- rhombohedral gallium aluminum nitride GaAlN₂ (space group R3m): DFT-PBE (remark: doubtful: it includes the strain energy of another functional's geometry) E_f -0.83 eV atom⁻¹
- trigonal In₂AlB₃N₆ (space group P31m): HSE06@PBE theoretical band gap 3.19 eV
- SnBiSbTe4 (space group R3m), sheet, 2 layers: DFT (LDA) (remark: doubtful) CBM depth below vacuum 4.58 eV
- Mg2SnSiN4 (space group Pc), neutral Mg interstitial, 32-atom cell: HSE06@PBE theoretical largest eigenvalue gap in the neighborhood of the Fermi level 1.941 eV, theoretical HOMO-LUMO gap 1.941 eV
- CdNiO2 (space group R-3m), neutral Ni vacancy, 32-atom cell: DFT-PBE (remark: doubtful: the moment doesn't fit the electron count, so bands are partly filled on this k-mesh) total magnetic moment per cell 2.63 μB, maximum atom-resolved spin moment 1.474 μB
- trigonal Ga₂SeS (space group P3m1), neutral Ga on the Se site (site 2 of 2), 32 atoms/cell: r2SCAN+D3(BJ) theoretical HOMO-LUMO gap 0.000 eV
- zinc-blende GaSb (space group F-43m), (110) surface, 11.0 Å film: DFT-PBE valence band maximum below the vacuum level 4.50 eV [measured: ionisation energy 4.76 eV (single crystal, (110) face, photoelectric threshold)]
- rhombohedral Si₂CGe (space group R3m): DFT-PBE D(E_F) 0.217 states/eV per atom, Fermi-surface average of v_F 7.151 10⁵ m/s
- trigonal scandium gallium nitride Sc₂GaN₃ (101̄0) (space group P3̄m1), 10.9-Å-thick slab: DFT-PBE avg. NN distance r_NN 2.066 Å, slab thickness d between the centres of the outermost atoms 9.838 Å, minimum distance between any two atoms 1.909 Å
- tetragonal tungsten silicide (100), 6.5-Å-thick slab: optB88-vdW (remark: doubtful: it includes the strain energy of another functional's geometry) surface energy γ 2.79 J m-2
- trigonal tellurium (0001), 6.0-Å-thick slab: HSE03 theoretical lowest direct band-gap energy E_dir 1.319 eV [measured: bulk Te (P3121): band gap 0.34 eV (bulk)]
- manganese iron boride MnFeB₂, (100)-oriented film, roughly 7 angstroms thick, using the ordered phase's crystallographic axes: DFT (r2SCAN) net magnetic moment μ 1.00 Bohr magnetons per atom